Calculated properties

ceria (ceric oxide) by PBE0 -> calculated largest eigenvalue gap in the neighborhood of the Fermi level 4.336 eV, calculated energy separation between the highest filled and lowest empty states 4.336 eV [experimental value: band gap = 3.15 eV]
InSb<sub>2</sub>Se [P-1], (010) surface, film thickness 7.0 Å by MS-PBEl -> electron affinity χ 3.56 eV
Sr5SnSe6 [C2/m], (010) surface, 19.6 Å film by PBEsol -> ionization energy 3.57 eV
ordered LaGa<sub>0.5</sub>Al<sub>3.5</sub> [P4mm], Ce substituting for La (next to 12 Al and 4 Ga), substitution level 1/8 by PBEsol -> unit-cell parameter a 4.258 Å, unit cell dimension c 11.24 Å, ⟨d⟩ from the doped site to its 16 NNs 3.371 Å, lattice volume change on a per-atom basis -0.496 %
Y<sub>2</sub>Rh<sub>2</sub>In [Immm], (010) surface, film thickness 5.8 Å by PBEsol -> density of states N(E) averaged over approximately E<sub>F</sub> ± 0.2 eV 0.765 states/eV per atom
RuCo<sub>2</sub>Ni<sub>3</sub>Al<sub>6</sub> [Pmm2], Ga substituting for Ni (next to 8 Al, 5 Ni and 1 Ru), substitution level 1/6 by HSE06 -> density of states N(E) averaged over approximately E<sub>F</sub> ± 0.4 eV 0.203 states/eV per atom, electron spin polarization in an energy window around E<sub>F</sub> 1.89 %, total spin magnetic moment of the cell 4.19 μB, maximum site-projected spin moment 1.326 μB
Lu2TlF7 [Cmmm] by PBEsol -> bulk modulus B<sub>0</sub> 69 GPa
ordered W<sub>0.875</sub>Mo<sub>0.125</sub> [R-3m] by LAK -> density of states N(E) averaged over approximately E<sub>F</sub> ± 0.4 eV 0.439 states/eV per atom